DFT results

According to r2SCAN+rVV10, the reaction Al(CH3)2* + F* → Al vacancy + AlF(CH3)2(g) at a top Al atom (originally bonded to 3 F and 3 O) on α-Al₂O₃(0001) slab with a fluorinated surface holding 10.2 F per nm² (reconstructed surface, 1.37 nm² cell) (remark: not checked against measurements; a state may be metastable; the starting site has a lower form; the surface has many rebuilt forms, and lower ones may exist) has a desorption energy of the etch product of 3.35 eV.
According to rev-vdW-DF2//r2SCAN+rVV10, the reaction Hf(hfac)4* → Hf vacancy + Hf(hfac)4(g) at a top Hf atom (originally bonded to 4 O and 3 Cl) on chlorinated (1̄11) facet of m-HfO₂ carrying 9.2 Cl per square nanometre (periodic surface cell, 1.31 nm² in area) (remark: not checked against measurements; crowded by its periodic images; includes the strain of a crowded layer; may include a rearrangement of the surface) has a desorption energy of the etch product of 1.19 eV.
At the rev-vdW-DF2//r2SCAN+rVV10 level, the reaction Zr(CH3CN)* + 4 F* → Zr vacancy + ZrF4(CH3CN)(g) at a top Zr atom (originally bonded to 6 F) on β-ZrF₄ (100) surface (periodic surface cell, 1.54 nm² in area) (remark: not checked against measurements) shows a desorption energy of the etch product of 3.22 eV.
At the r2SCAN+rVV10 level, the reaction Zn(HCOO)2* + 2 H* (on O) → Zn vacancy holding 2 H + Zn(HCOO)2(g) at a top Zn atom (originally bonded to 3 O) on bare (101̄0) surface of wurtzite ZnO (periodic surface cell, 1.34 nm² in area) (remark: not checked against measurements; a state may be metastable) shows a desorption energy of the etch product of 3.81 eV.
At the rev-vdW-DF2//r2SCAN+rVV10 level, the reaction Ga(OCH3)* + 2 F* → Ga vacancy + GaF2(OCH3)(g) at a top Ga atom (originally bonded to 5 F) on 5-coordinated surface site of GaF₃ (011̄2) (periodic surface cell, 2.01 nm² in area) (remark: not checked against measurements) shows a desorption energy of the etch product of 4.18 eV.
At the HSE06-D3(BJ)//r2SCAN+rVV10 level, the reaction Al(PMe3)* + 3 F* → Al vacancy + AlF3(PMe3)(g) at a top Al atom (originally bonded to 5 F) on α-AlF₃(011̄2), five-coordinated site (periodic surface cell, 1.92 nm² in area) (remark: not checked against measurements) shows a desorption energy of the etch product of 5.69 eV.
According to RPBE//r2SCAN+rVV10, the reaction La(N2H4)* + 3 F* → La vacancy + LaF3(N2H4)(g) at a top La atom (originally bonded to 9 F) on LaF3(0001) (1.33 nm² cell) (remark: not checked against measurements) has a desorption energy of the etch product of 2.76 eV.
At the ωB97M-V//r2SCAN+rVV10 level, the reaction Hf(NH3)* + 4 F* → Hf vacancy + HfF4(NH3)(g) at a top Hf atom (originally bonded to 6 F) on HfF4(100) (1.52 nm² cell) (remark: not checked against measurements) shows a desorption energy of the etch product of 4.30 eV.